Within HSE06+BSE, MgTl2Cl4 [C2/m] is found to have an electron–hole binding energy of the lowest direct excitonic state of 0.745 eV, a lowest dipole-allowed exciton energy of 3.867 eV and a BSE refractive index at 589 nm of 2.199.
Within HSE06 hybrid DFT, PbSbO2F [P21/m] is found to have a theoretical bandgap energy of 3.6 eV.
Within r²SCAN0, CZTS (Cu₂ZnSnS₄) [I4̄2m] (-1.5% uniaxial deformation along [100]) is found to have a theoretical Eg (direct) of 2.012 eV.
ditungsten nitride (W₂N) [Pmmn] was studied in LAK, where its theoretical bandgap energy equals 0.0 eV.
Sc4GaN5 [I4/m] was studied in r2SCAN meta-GGA, where its E_form equals -1.7 eV per atom.
magnesium lithium indium sulfide (Mg₂LiInS₄) [I4̄2m] was studied in HISS, where its theoretical bandgap energy equals 4.3 eV.
Within PBEsol+DMFT, intermetallic TiPt₄Al₃ [P4/mmm] is found to have a maximum long-time d-shell magnetic moment in the paramagnetic phase of 0.157 μB, a maximum instantaneous local moment of a d shell of 1.546 μB and a quasiparticle mass enhancement of 1.077.
Sc2ZnAl3 [R-3m] was studied in DFT (PBEsol), where its lowest zone-centre optic mode frequency (negative when imaginary) equals 118.3 cm⁻¹, its 300 K lattice-scattering resistivity in the basal plane equals 22.74 micro-ohm cm, its c-axis ρe-ph at 300 K equals 18.53 micro-ohm cm, its electron-phonon coupling parameter equals 0.297 and its electronic mean free path at T = 300 K equals 6.319 nm.
intermetallic CaYIr₂Ga [Imm2] (under +1.5% shear between [001] and [100]) was studied in HSE06 hybrid DFT, where its average DOS within approximately ±0.2 eV of the Fermi level equals 0.425 states/eV per atom, its strain energy per atom equals 0.655 meV per atom and its shearing stress equals 0.698 GPa.
Within PET-OMat-S+D3(BJ) (machine-learned potential), barium titanium niobium oxide (BaTiNb₂O₈) [P3̄m1] (-3% uniaxial deformation along [112̄0]) is found to have a volume of 17 Å3/atom.
Within DFT (PBEsol), CdZn3O4 [Pmm2] is found to have an elastic Debye temperature θD of 330.5 K.
intermetallic Sc₃NiAl₄ [Im3̄m] was studied in DFT-LDA, where its bulk elastic modulus equals 96 GPa.